Computed values

| Formula | Symmetry | Method | Enthalpy of formation [eV per atom] | expt. |
|---|---|---|---|---|
| 2H-WTe2 | P63/mmc | HSE | -0.13 | WTe2 (Pmn21): formation enthalpy -38 kJ/mol (single crystal, 298.15 K, fluorine combustion calorimetry) |